At the r2SCAN+rVV10 level, Nb2SSeTe2 (P3m1, no. 156) (P3m1-ordered, unlike-pair fraction 10%) shows a calculated density of 6.335 g/cc, an average distance from each atom to its closest neighbor of 2.623 Å, a cell parameter a of 3.554 Å and a length of lattice vector c of 52.92 Å.